Calculated properties

Formula  Space group  Case  Functional  Result
zirconia  No. 225  in the CeO2 lattice  r2SCAN  ⟨dNN⟩ 2.353 Å; ⟨dNN⟩ (Zr site, 8-fold coordination) 2.353 Å
Hf2SiGe  Pmmm  -  LDA  volume per atom 17.2 A^3/atom